Calculated properties

crystal, symmetry, case, functional, remark, result
rutile GeO2, P42/mnm, "F on O's site next to Si on Ge's site, charge +1, atom: Si with 5 O at 1.70 to 1.77 Å and 1 F at 2.10 Å, part of the defect", PBEsol ΔSCF on r2SCAN geometries, such values missed their lab check; the frozen core may make Si's shifts 10 to 20% too large, core-level Si 2p binding-energy shift (relative to Si on Ge's site at charge 0) 0.45 eV
SiO₂/4H-SiC(1-100) stack, -, Si atom (bonded to 3 C at 1.99 to 2.00 Å; 0.0 Å from the defect's centre; at the interface) at a Si dangling bond (backed by three C) (charge -1; at the interface) in a stack, r2SCAN ΔSCF on HSE06 geometries, atoms' shifts narrowly missed their lab check; one small model of the interface; the frozen core made Si's shifts 12% too large in test molecules, core-level Si 2p binding-energy shift (relative to the mean line inside the 4H-SiC without the defect) -2.19 eV
atomistic model 3 of SiO₂ on the (001) surface of silicon, -, Si atom (bonded to 3 Si at 2.35 to 2.46 Å; 2.4 Å from the defect's centre; 2.5 Å into the Si from the interface) at a Si vacancy with added 2 H (charge 0; 3.4 Å into the Si from the interface) in a stack, HSE06 ΔSCF, atoms' shifts narrowly missed their lab check; one small model of the interface; the frozen core made Si's shifts 12% too large in test molecules, core-level Si 2p binding-energy shift (relative to the same atom without the defect) 0.15 eV
4H-SiC, P63mc, "S on C's site next to a vacancy of C, 4H polytype, charge +2, on the C site with 4 Si at 1.89 Å and the C site with 4 Si at 1.88 to 1.90 Å, atom: Si with 2 C at 1.87 Å, 1 S at 2.39 Å and 1 Si at 2.42 Å, 1.6 Å from the defect", PBEsol ΔSCF on r2SCAN geometries, such values missed their lab check; the frozen core may make Si's shifts 10 to 20% too large, core-level Si 2p binding-energy shift (relative to the same site in the perfect crystal) 0.81 eV; core-level Si 2p binding-energy shift (relative to the mean over Si's sites in the perfect crystal) 0.83 eV
(001)Si/Si₂N₂O structure, -, "Si atom (bonded to 1 H at 1.48 Å, 2 N at 1.64 to 1.71 Å and 1 O at 1.77 Å; 2.3 Å from the defect's centre; 3.7 Å into the amorphous Si2N2O from the interface) at an N vacancy (charge +1; 2.7 Å into the amorphous Si2N2O from the interface) in a stack", HSE06 ΔSCF, atoms' shifts narrowly missed their lab check; one small model of the interface; atoms move off their sites; the frozen core made Si's shifts 12% too large in test molecules; includes this model's interface dipole, core-level Si 2p binding-energy shift (relative to the mean line inside the Si without the defect) 3.43 eV
(001)Si/Si₄O₅N₂ structure, -, "Si atom (bonded to 1 H at 1.51 Å, 1 O at 1.66 Å and 2 Si at 2.32 to 2.35 Å; bonded to the added H; 1.1 Å into the Si from the interface) at a regular Si-Si bond with added 2 H (charge +2; 0.6 Å into the Si from the interface) in a stack", HSE06 ΔSCF, atoms' shifts narrowly missed their lab check; one small model of the interface; the frozen core made Si's shifts 12% too large in test molecules, core-level Si 2p binding-energy shift (relative to the same atom without the defect) 1.00 eV
hexagonal La₂O₃, -, "nitrogen-silicon pair (N_{O}–Si_{La}), charge +2, on the O site with 4 La at 2.37 to 2.45 Å, atom: Si with 3 O at 1.65 to 1.67 Å and 1 N at 1.77 Å, part of the defect", r2SCAN ΔSCF, such values missed their lab check; the frozen core may make Si's shifts 10 to 20% too large, core-level Si 2p binding-energy shift (relative to Si on La's site at charge +1) -0.15 eV; initial-state part of the Si 2p shift (relative to Si on La's site at charge +1) 0.04 eV; final-state (screening) part of the Si 2p shift (relative to Si on La's site at charge +1) -0.19 eV
zinc-blende GaAs, F-43m, "Si on As's site next to Te on As's site, charge 0, atom: Si with 4 Ga at 2.36 to 2.38 Å, part of the defect", r2SCAN ΔSCF, such values missed their lab check; one k-point can split like atoms by about 0.3 eV; the frozen core may make Si's shifts 10 to 20% too large, core-level Si 2p binding-energy shift (relative to Si on Ga's site at charge +1) -2.72 eV; initial-state part of the Si 2p shift (relative to Si on Ga's site at charge +1) -2.67 eV; final-state (screening) part of the Si 2p shift (relative to Si on Ga's site at charge +1) -0.05 eV
SiO₂ on strained Si₀.₇₅Ge₀.₂₅(110) lattice-matched in plane to Si, -, Si atom (bonded to 3 O at 1.62 to 1.64 Å and 1 Si at 2.41 Å; 1.3 Å from the defect's centre; 2.6 Å into the amorphous SiO2 from the interface) at an O vacancy (charge 0; 3.4 Å into the amorphous SiO2 from the interface) in a stack, r2SCAN ΔSCF on HSE06 geometries, atoms' shifts narrowly missed their lab check; one small model of the interface; the frozen core made Si's shifts 12% too large in test molecules; includes this model's interface dipole, core-level Si 2p binding-energy shift (relative to the mean line inside the Si0.75Ge0.25 without the defect) 3.14 eV
monoclinic HfO2(001) on amorphous SiO2, -, Si atom (bonded to 1 F at 1.57 Å and 3 O at 1.61 to 1.67 Å; bonded to the added F; 1.4 Å into the amorphous SiO2 from the interface) at an O vacancy with added 2 F (charge 0; 0.1 Å into the amorphous SiO2 from the interface) in a stack, HSE06 ΔSCF, atoms' shifts narrowly missed their lab check; one small model of the interface; atoms move off their sites; the frozen core made Si's shifts 12% too large in test molecules, core-level Si 2p binding-energy shift (relative to the same atom without the defect) 0.82 eV
bixbyite Y₂O₃, -, "silicon-vacancy pair (Si_{Y}–V_{O}), charge +1, on the Y site with 6 O at 2.25 to 2.33 Å, atom: Si with 3 O at 1.73 to 1.74 Å, part of the defect", PBEsol ΔSCF on r2SCAN geometries, such values missed their lab check; the frozen core may make Si's shifts 10 to 20% too large, core-level Si 2p binding-energy shift (relative to Si on Y's site at charge +1) -1.29 eV
zircon (ZrSiO₄), -, "yttrium substituting for zirconium, charge -1, atom: Si with 4 O at 1.61 to 1.63 Å, 3.0 Å from the defect", HSE06 ΔSCF on r2SCAN geometries, such values missed their lab check; the frozen core may make Si's shifts 10 to 20% too large, core-level Si 2p binding-energy shift (relative to the perfect crystal) -0.44 eV